DFT results

According to MACE-MPA-0 (machine-learned potential), Co$_{2}$Al$_{2}$Si (space group #164) has a heat of formation of -0.54 eV atom⁻¹.
At the PET-OMAD-S+D3(BJ) (machine-learned potential) level, cubic Na$_{3}$SbSe$_{4}$ (space group #217) shows a heat of formation of -0.72 eV atom⁻¹.
At the hybrid DFT (HSE06) level, CaLuRh$_{2}$ (space group #123) (remark: doubtful: it includes the strain energy of another functional's geometry) shows a heat of formation of -0.81 eV atom⁻¹.
According to PET-OMAD-S+D3(BJ) (machine-learned potential), Ba$_{4}$MgTe$_{5}$ (space group #166) has a heat of formation of -1.53 eV atom⁻¹.
According to TM, ordered Zn$_{0.25}$Cd$_{0.75}$S$_{0.25}$Te$_{0.75}$ (space group #160) has a heat of formation of -0.37 eV atom⁻¹.
According to hybrid DFT (HSE06), BaRh2GaAs (space group I4mm) has a heat of formation of -0.96 eV atom⁻¹.
At the DFT (LDA) level, FeB$_{2}$ (space group #59) shows a heat of formation of -0.40 eV atom⁻¹.
At the PBEsol+D3(BJ) level, AuGaSe$_{2}$ (space group #115) shows a heat of formation of -0.20 eV atom⁻¹.
At the DFT (r2SCAN) level, In$_{4}$AlN$_{2}$Sb$_{3}$ (space group #160) shows a heat of formation of 0.08 eV atom⁻¹.
According to RPA@r²SCAN, ZnTiIrGa (space group #216) (remark: doubtful: it includes the strain energy of another functional's geometry) has a heat of formation of -0.54 eV atom⁻¹.
According to hybrid DFT (HSE06), ZrGeO$_{4}$ (space group #109) has a heat of formation of -2.52 eV atom⁻¹.
At the DFT (r2SCAN) level, Sr2ScRuO6 (space group Fm-3m, no. 225) (remark: not the ground state) shows a heat of formation of -2.76 eV atom⁻¹.